Computed values

γ-molybdenum monocarbide (P6̄m2), (112̄0) slab, 4.3 Å thin film
functional: DFT-PBE
density of states within about 0.2 eV of the Fermi level: 0.696 states/eV per atom

boron nitride (P6̄m2), neutral vacancy on the nitrogen sublattice (site 1 of 2), 48-site supercell, μ_N at the N-rich limit
functional: rVV10
formation energy: 7.76 eV

Zr6CoGa2 (P-62m)
functional: DFT-PBEsol
volume: 19.1 Å³/atom

Pb4S2SeTe (R3m), (11-20) surface, 11.0 Å film
functional: DFT-PBE
surface energy: 0.32 J/m2

ordered Hg₀.₅Zn₀.₅Te (R3m), (112̄0) slab, 4.4 Å thin film
functional: PET-OMAD-S (machine-learned potential)
surface energy: 0.18 J/m2

boron monophosphide, (110)-cut slab, ≈10-Å-thick layer
functional: DFT-PBE
computed smallest direct gap: 1.538 eV

SnSi₂Ge₃ (P3m1), (112̄0) slab, slab thickness 6.1 Å, H-passivated
functional: DFT-PBEsol
distance between the film's outermost nuclei other than H: 4.332 Å
shortest distance between two atoms other than H: 2.393 Å

intermetallic Ag₃LiCd₂ (P3̄m1)
functional: DFT (LDA)
density of states within about 0.4 eV of the Fermi level: 0.269 states/eV per atom

iron triantimonide skutterudite, substitutional tin on the antimony site, 1-in-24 replacement
functional: DFT-PBE
substitution energy: 0.37 eV

InGa₃B₂P₆ (P3m1), neutral hydrogen in an interstitial position, 36-site supercell, all Δμ = 0 relative to the elemental phases
functional: DFT-PBE
remark: doubtful: it includes the strain energy of another functional's geometry
formation energy: 0.12 eV

rhenium silver chloride (ReAg₂Cl₆) (R3̄), free-standing 2D crystal, N = 2 layers
functional: rev-vdW-DF2
electron affinity: 5.68 eV

RhCo (R-3m), (11-20) surface, 9.1 Å film
functional: MACE-MPA-0 (machine-learned potential)
surface energy: 2.31 J/m2